Computed values

monoclinic Zn2Ag5F12 in C2/m / r2SCAN / crystal density 5.62 g/cm³
trigonal OsTl2F6 in P-3m1 / r2SCAN / crystal density 7.98 g/cm³
tetragonal Al2Pd2La in P4/nmm / r2SCAN (remark: elastically unstable) / crystal density 6.83 g/cm³
monoclinic La2BC2 in C2/m / r2SCAN (remark: elastically unstable) / crystal density 5.99 g/cm³
cubic Cu7AgF12 in Im-3 / r2SCAN / crystal density 5.61 g/cm³
monoclinic Nb2Fe2O7 in C2/m / r2SCAN+U / crystal density 4.47 g/cm³
trigonal BaGeRuO6 in P312 / r2SCAN (remark: elastically unstable) / crystal density 5.21 g/cm³
orthorhombic Sn2La6Ge in Amm2 / r2SCAN / crystal density 6.51 g/cm³
Zr6Pd7Ga16 in Fm-3m / r2SCAN / crystal density 8.37 g/cm³
ScIn3F6 in Fmmm / r2SCAN / crystal density 4.40 g/cm³
CaCu2Sb2 in P4/nmm / r2SCAN / crystal density 6.34 g/cm³
triclinic C4H9NOS2 in P-1 / r2SCAN+rVV10 / crystal density 1.53 g/cm³
Al2CuO4 spinel / r2SCAN / crystal density 4.57 g/cm³; vs experimental value: density = 4532 kg/m³, or 4.532 g/cm³ (293 K)
monoclinic CrBiO4F in C2/m / r2SCAN / crystal density 5.10 g/cm³
tetragonal YCs3F6 in I4/mmm / r2SCAN / crystal density 3.95 g/cm³
tetragonal Sn3Pd4Sr2Ge in P-4m2 / r2SCAN / crystal density 7.59 g/cm³
orthorhombic Zr2CaF11 in Ibam / r2SCAN / crystal density 3.39 g/cm³
covellite CuS in P63/mmc / r2SCAN / crystal density 4.73 g/cm³; vs experimental value: density = 4.6 g/cm³ (covellite)
monoclinic RhMnLa2O6 in C2/m / r2SCAN+U / crystal density 7.16 g/cm³
monoclinic BiIrSr4 in C2/c / r2SCAN / crystal density 5.69 g/cm³
PbS2 in Pnnm / r2SCAN+rVV10 (remark: elastically unstable) / crystal density 5.46 g/cm³
Ti4CrMn5 in P4/mmm / r2SCAN / crystal density 6.17 g/cm³
cubic V2AlSe4 in Fd-3m / r2SCAN / crystal density 4.95 g/cm³
cubic Pt3Pu in Pm-3m / r2SCAN / crystal density 19.4 g/cm³